At the a mean-field microkinetic model on r2SCAN+rVV10//rev-vdW-DF2 (worse than guessing on published processes) level, thermal ABC-type ALD of RhAl (A = Rh(CH₂CHCH₂)₃, B = AlI₃, C = H₂) on Al/Rh-terminated RhAl(110) (doses: 10 Pa for 2 s then 100 Pa for 10 s then 100 Pa for 10 s, with 5 s purges) (remark: this model missed its lab check; the model has no sink for the precursor's carbon, so any that stays limits growth; no sign that the precursor is stable) shows a highest temperature of the ALD window, scanned from 50 to 400 °C of 400 °C. According to r2SCAN with half a core hole, an O atom (neighbours In at 2.05 Å (which has 5 O), In at 2.08 Å (5 O), In at 2.15 Å (6 O)) in a-InGaZnO (In:Ga:Zn = 2:1:2) (quenched, defect-free, sample ID 3, 1 eV broadening applied, energy calibrant: measured ZnO peak) (remark: such values missed their lab check; a learned potential made the glass) has an O K-edge absorption threshold (taken at a cross-section of 0.25 Mb) of 530.86 eV, a centroid energy of the O K-edge absorption spectrum between 528 and 548 eV of 538.16 eV, an energy position of peak 1 of 3 in the O K-edge X-ray absorption near-edge structure of 533.1 eV, a photon energy of O K-edge absorption peak 2 of 3 of 537.3 eV and an E_peak (O K-edge absorption, peak 3 of 3) of 541.1 eV. At the PBEsol level, an anatase cell of 8 TiO₂ units in which scandium replaces 1 of the titanium atoms and fluorine replaces 1 of the oxygen atoms (lowest arrangement found, stress-free, space group Cmm2, the ideal anatase cell's axes a ≤ b, single domain at 0 K and fixed strain) (remark: the same calculation in r2SCAN+rVV10 missed its lab check) shows a b-axis large-signal dielectric constant κ for a ±1 MV/cm field swing of 72.9, a b-axis polarization induced by an electric field of 1 MV/cm of 6.37 μC/cm² and a stored energy density at 1 MV/cm along the b axis of 3.11 J/cm³. At the r2SCAN level, a Zn atom (bonded to 4 O; 2.48 Å from the defect) at interstitial H (charge -1; as a hydroxyl; nearest metals Zn at 2.5 Å, Zn at 2.5 Å, Zn at 2.5 Å, Ga at 3.2 Å and Ga at 3.2 Å) in a-InGaZnO (In:Ga:Zn = 1:2:1) (remark: such values missed their lab check; a learned potential made the glass; metals trap two of the electrons, and in HSE06 such forms are almost never as stable as charge +1; includes a lasting rearrangement of the glass) shows a C_Q(⁶⁷Zn) of -23.3 MHz and an electric field gradient asymmetry parameter of 0.53. According to PBEsol ΔSCF on r2SCAN+rVV10 geometries, a C atom (bonded to O and 2 C, and to 2 Mo of the surface) of intact adsorbed acetylacetone (enol) on clean (110) surface of molybdenum (areal coverage of 0.89 per square nanometer) (remark: its lab check passed, but had no case like this) has a C 1s BE (vs. E_F, one-point calibration to experiment) of 286.28 eV. At the LAK + Boltzmann transport with a constant mean free path level, monoclinic Li-Ba-Sn compound Li₄Ba₃Sn₈ (C2/m) (r2SCAN-relaxed structure, b < c < a) (remark: the same calculation in r2SCAN missed its lab check; a component's sign depends on the scattering that is assumed; so anisotropic that a polycrystal's value can lie far from the mean) shows an ordinary Hall coefficient R_0 in the weak-field limit at 295 K, averaged over directions (negative for electron-like carriers) of -39.2 ×10⁻¹⁰ m³/C. According to DLPNO-CCSD(T)/CBS//B3LYP-D4 plus ωB97M-V/SMD solvation, the H₃O⁺-promoted hydrolysis of the Si–N bond of the Si3N4 model cluster Si(NHSiH₃)₂(OH)-NHSiH₃ in water (microsolvated by 3 extra waters, 1 mol/L etchant, associative route) (remark: this method missed its lab check; the change with temperature is unreliable; ωB97M-V's Si-N barriers are far below those from measured etch rates) has a log10 k (Eyring, per bond, k in s⁻¹, 80 °C, 1 M etchant) of 3.9 and a log10 k (Eyring, per bond, k in s⁻¹, 160 °C, 1 M etchant) of 3.8. According to rev-vdW-DF2, CH3O adsorbed on Ni(111) has a Bader charge on the adsorbate (net) of -0.49 e, a work function change upon adsorption at one adsorbate per 0.85 nm² of -0.67 eV and a harmonic ν_max of the adsorbate of 3016 1/cm. According to PBE0-D3(BJ)/SMD//B3LYP-D4 with no outer waters and a literature proton hydration energy, the reaction [Ge(C₂O₄)(OH)₂(H₂O)₂](aq) ⇌ [Ge(C₂O₄)(OH)₃(H₂O)]⁻(aq) + H⁺(aq) (ligand, in any protonation state: oxalate) (remark: the same calculation in ωB97M-V/SMD missed its lab check; the method's mean absolute error on like measurements is 4.1 log units) has a pKa value at 25 °C of -2.0. At the r2SCAN level, oxygen vacancy in amorphous Ga–Zn–O (Ga:Zn = 1:1) (E_F at CBM, ½O₂ as reference state, 162-atom structure no. 1) (remark: a learned potential made the glass; not checked against measurements) shows an E_form (q = +2, most stable site) of 2.77 eV and an E_form (q = 0, most stable site) of 3.10 eV. At the HSE06 level, arsenic substituting for zirconium in monoclinic zirconium dioxide (P2₁/c) (charge -2, spin 1/2, about C1 symmetry, nucleus: As with 2 O at 1.84 to 1.85 Å, part of the defect and with the most spin) (remark: this charge is never the stable one; the isotropic part lacks core polarization; in a test radical the isotropic part was over 25% off the all-electron value) shows a ⁷⁵As hyperfine principal component A_1 (ordered by increasing magnitude) of -401 MHz, a ⁷⁵As hyperfine principal component A_2 (ordered by magnitude) of -416 MHz and an arsenic-75 hyperfine tensor eigenvalue with the largest absolute value of 442 MHz. At the r2SCAN level, an In atom (bonded to 6 O; 2.75 Å from the defect) at interstitial H (charge +1; as a hydroxyl; nearest metals In at 2.7 Å, In at 2.8 Å, In at 2.9 Å, In at 2.9 Å and In at 3.0 Å) in amorphous In-Ga-Zn oxide (In:Ga:Zn = 2:3:1) (remark: such values missed their lab check, which had only other elements; a learned potential made the glass; the sign means little, as η is near 1) shows a ¹¹⁵In quadrupolar coupling constant C_Q of -284 MHz and an electric field gradient asymmetry parameter of 0.95. At the rev-vdW-DF2 level, a layer of adsorbed CHC on silicon-terminated NiSi₂ (111) (in-plane cell area 1.15 nm²) (remark: not checked against measurements) shows a ΔE_f per adsorbate at 0.9 nm^-2 vs. CH₄(g) and H₂(g), mean of 3.74 eV. According to LDA, layered hexagonal (held flat) AlN with Gd on 8.33% of the cation sites (clamped to the wurtzite phase's (0001) plane at -1% biaxial strain, one quasi-random Al44Gd4N48 cell) (remark: not checked against measurements) has an a-axis length of 3.120 Å and a unit-cell dimension along the c axis of 4.550 Å. According to LC-ωPBE-D3(BJ)/SMD//B3LYP-D4, the breaking of the silicon-silicon bond in SiH(OH)₂-SiH₃ (a molecular model of silicon) by liquid water (in neat water with 3 additional explicit waters, direct route without adduct formation) (remark: this method missed its lab check; in ωB97M-V/SMD it lies below a neighboring minimum, so is no barrier from that side) has a free energy at 25 °C of the second activated complex (2 hydrogen transfers) relative to the sum of the individual reactant free energies of 76.6 kJ mol⁻¹. At the rev-vdW-DF2 level, MoO₂(NH)Cl* on the Mo/N-terminated β-Mo₂N(001) surface (remark: the program warned about an electronic state) shows a N–H bond distance in the adsorbate of 1.02 Å and a maximum Mo–O bond distance in the adsorbate of 1.94 Å. According to optB88-vdW//rev-vdW-DF2, Al(CH₃)₂Cl adsorbed on the CH₃-precovered Al-terminated θ-CuAl₂(001) surface (6.8 CH₃/nm²) (in-plane cell area 1.46 nm²) (remark: the same calculation in rev-vdW-DF2 missed its lab check on clean surfaces; the surface itself rearranges) has a ΔE_ads (negative for stable adsorption) of -0.69 eV. According to RPBE//rev-vdW-DF2, the elementary step Al(CH₃)₃* + TaF₅* → Al(CH₃)₃F* + TaF₄* on Al-terminated Al₃Ta(110) (remark: this method puts whole depositions too far uphill) has a Δ_rE for separately adsorbed species of -0.45 eV. At the r2SCAN-D4//ωB97X-D3(BJ) level, the reaction As(NH₂)₃(g) → As(NH₂)₂(g) + NH₂(g) (remark: not checked against measurements) shows a BDE(0 K) of 2.80 eV. At the r2SCAN+rVV10 level, Sb(OEt)3 adsorbed on bare Cu(111) (undissociated, 0.67 molecules/nm²) (remark: partly dissociated, with a bond stretched by over 18%) shows a surface distortion energy of 0.24 eV, a deformation energy of the adsorbate of 2.97 eV, an adsorbate-surface interaction energy E_int at the adsorbed geometry of -5.46 eV and an adsorption energy contribution from nonlocal vdW correlation of -0.96 eV. According to r2SCAN-D4/SMD//B3LYP-D4, the aqueous cleavage of the Si-Si bond of SiH2(OH)-SiH2PH2 (a cluster model of phosphorus-doped silicon) by HF2⁻ (3 further explicit waters, etchant at 1 mol/L, associative path) (remark: this method missed its lab check) has a reactant-complex free energy at 25 °C, referenced to the free reactants of 15.3 kJ mol⁻¹, a free energy of TS1 with respect to the isolated reactants at 25 °C (Si–F formation with 2 H transfers) of 49.7 kJ mol⁻¹, a relative free energy ΔG of the adduct IM1 at 25 °C (separated reactants taken as zero) of 34.8 kJ mol⁻¹, a G_rel(TS2) for Si-Si scission and H transfer (T = 25 °C, isolated reactants = 0) of 65.4 kJ mol⁻¹, a G(INT2) − G(separated reactants) at 25 °C (bond broken, new group on the center) of 44.4 kJ mol⁻¹ and a relative free energy of the product complex (PC) at 25 °C, with the sum of the isolated reactants set to zero of -95.0 kJ mol⁻¹. At the r2SCAN+rVV10 + harmonic transition-state theory on rescaled rev-vdW-DF2 geometries and vibrations level, F diffusion into the Si-terminated (112) surface of tetragonal MoSi₂ (fluorine at 1.2 atoms per nm², moving from its lowest energy minimum at depths up to 2.15 Å to its lowest at depths of 2.15 to 4.3 Å) (remark: not checked against measurements; a host atom moved far off its site) shows a base-10 logarithm of the rate constant in s⁻¹ at 200 °C of -19.6, a base-10 logarithm of the rate constant in s⁻¹ at 300 °C of -14.0 and a base-10 logarithm of the rate constant in s⁻¹ at 400 °C of -10.0. According to r2SCAN+rVV10, a surface Zn atom (bonded to 5 O; 1.1 Å below the adsorbate-free surface's top heavy atom; one of 2 alike) beside intact adsorbed MeOH on (0001)-oriented wurtzite-phase ZnO, surface-hydroxylated to 5.6 bridging OH groups/nm² (areal coverage of 0.92 per square nanometer) (remark: the slab has an unscreened polarization field; a bond of the surface opens) has a min. Zn-O bond distance of 2.02 Å and a distance from Zn to its farthest bonded O neighbor of 2.19 Å. According to HSE06, the carbon vacancy adjacent to the silicon vacancy in 4H-silicon carbide (4H polytype, charge +1, spin 3/2, on the hexagonal site of C and the hexagonal site of Si, about C3v symmetry, nucleus: Si with 4 C at 1.85 to 1.89 Å, 1.85 Å from the atom with the most spin, mean of 3 alike) (remark: a state with opposed spins is lower; not HSE06's ground state; the isotropic part lacks core polarization) has a weakest principal silicon-29 hyperfine coupling of 10.4 MHz, a ²⁹Si hyperfine parameter A_2 (principal values ordered by magnitude) of 10.4 MHz and a largest-magnitude principal value of the ²⁹Si hyperfine tensor of 10.7 MHz.